Calculated properties

Q: What does r2SCAN with HSE06 band edges give for a N(O) center in Bi2ZnZrO6 [R3] (site 9b at 0.1 0.73 0.28, in the growth that favours it most)?
A: The formation energy with Fermi level at valence band top (charge +1) is 2.34 eV, the formation energy with Fermi level at valence band top (charge 0) is 3.46 eV and the formation energy with Fermi level at valence band top (charge -1) is 4.90 eV.

Task: estimate the r2SCAN+rVV10 with HSE06 band edges result for interstitial S in SrIn2S4 [Fddd] (in the growth that favours it most).
Answer: formation energy with Fermi level at valence band top (charge -2) 5.01 eV